RPBE//r2SCAN+rVV10 run on In2O3 (bixbyite), (111) surface, no adsorbates, reaction In* + CH3OH(g) → In(OCH3)* + H* (on O) at a top In atom (originally bonded to 5 O), surface unit cell of 1.78 nm² (remark: not checked against measurements; a state may be metastable) finished: reaction energy of the ligand's uptake = 0.04 eV
r2SCAN+rVV10 run on gaseous osmium tetroxide (OsO4), Os atom (bonded to 4 O), isolated molecule finished: bond length Os-O = 1.70 Å
HISS run on wurtzite AlN (space group P63mc), C on N's site, net spin 1 μB at charge 0 and 0 μB at charge -1 (remark: this level is far from its measurements; such values missed their lab check) finished: emission width at 0 K (electron capture at charge 0) = 0.63 eV, emission width at 0 K (hole capture at charge -1) = 0.59 eV
scalar-relativistic LDA run on isolated system of one neutral calcium atom and one neutral ruthenium atom, lowest electronic state found, head-on collision, vs. center-of-mass energy (remark: not checked against measurements) finished: distance of closest approach (at 1000 eV) = 0.575 Å, distance of closest approach (at 3000 eV) = 0.3947 Å
r2SCAN run on Si, complex of substitutional Ga and an interstitial H atom, in the q = 0 charge state (remark: such values missed their lab check; one k-point can split like atoms by about 0.3 eV; the frozen core may make Si's shifts 10 to 20% too large) finished: initial-state Si 2p binding-energy shift from the perfect crystal (one atom 2.3 Å from the defect's centre) = 0.29 eV, initial-state Si 2p binding-energy shift from the perfect crystal (one atom 2.5 Å from the defect's centre) = -0.30 eV, initial-state Si 2p binding-energy shift from the perfect crystal (mean over 2 atoms 2.7 Å from the defect's centre) = -0.30 eV, initial-state Si 2p binding-energy shift from the perfect crystal (mean over 2 atoms 3.6 Å from the defect's centre) = 0.04 eV, initial-state Si 2p binding-energy shift from the perfect crystal (one atom 3.7 Å from the defect's centre) = 0.09 eV, initial-state Si 2p binding-energy shift from the perfect crystal (mean over 2 atoms 3.8 Å from the defect's centre) = -0.02 eV
harmonic transition-state theory on rev-vdW-DF2 run on elementary step hfac* + CH3OH* → H(hfac)* + CH3O* over Ru(0001), Hhfac: hexafluoroacetylacetone (enol), hfac: hexafluoroacetylacetonate (remark: this method missed its lab check on barriers) finished: log10 of the backward rate constant in s⁻¹ (300 °C, per site at unit coverages) = 10.9
harmonic transition-state theory on rev-vdW-DF2 run on reaction TaF* + H* → Ta* + HF* on N-terminated ε-TaN(10-11) (remark: this method missed its lab check on barriers; freeing the products takes more than this barrier; a reactant or product has no intact minimum) finished: log10 of the forward rate constant in s⁻¹ (200 °C, per site at unit coverages) = -24.5, log10 of the forward rate constant in s⁻¹ (300 °C, per site at unit coverages) = -17.9, log10 of the forward rate constant in s⁻¹ (400 °C, per site at unit coverages) = -13.1
r2SCAN+rVV10 run on structurally rearranged fluorine-bearing amorphous Al2O3 that has adsorbed 0.9 HF molecules per square nanometer, removal of one surface atom as AlF3(g), surface unit cell of 1.11 nm² (remark: not checked against measurements; a rebuilt layer, which a real surface needn't reach; an upper bound; one patch of a glass that a learned potential made) finished: removal energy (at the easiest site found, with any ligands taken from the surface) = 4.16 eV
r2SCAN+rVV10 run on alpha-cristobalite SiO2 (101) surface carrying 4.9 × 10¹⁴ single silanols/cm², band of the twist of CH2 bonded to two C (one mode per cell) at the reacting site after the step O-H* + Si(nPr)Cl3 → O-Si(nPr)Cl2* + HCl, 1.6 nm² supercell (remark: such values missed their lab check in r2SCAN+rVV10; the product may have lower forms) finished: harmonic wavenumber = 1335 cm-1, harmonic wavenumber with D in place of H = 977 cm-1
r2SCAN on r2SCAN+rVV10 geometries run on clean CoSi2(111) surface with Si–Co–Si trilayer termination, surface Si atom (bonded to 3 Co and 3 Si, and to Cl of the adsorbate; level with the adsorbate-free surface's top heavy atom) beside intact adsorbed AlMe2Cl, adsorbate coverage of 0.91 per nm² (remark: at best metastable, as a reacted form is lower) finished: Bader charge of Si (ground state) = 0.87 e, Bader charge of Si (with the core hole, counting its charge) = -0.06 e
ωB97M-V//ωB97X-D3(BJ) run on the gas-phase dissociation CaCl2⁻ → CaCl⁻ + Cl (remark: not checked against measurements) finished: dissociation energy at 0 K = 4.72 eV
ωB97M-V//PBE0-D3(BJ) run on gas-phase reaction Sb(OEt)3 + NH3 → Sb(NH2)(OEt)2 + EtOH (remark: not checked against measurements) finished: reaction enthalpy at 298 K = 34.7 kJ/mol, Gibbs energy of reaction at 298 K and 1 bar = 26 kJ/mol, Gibbs energy of reaction at 500 K and 1 bar = 17 kJ/mol, Gibbs energy of reaction at 700 K and 1 bar = 8 kJ/mol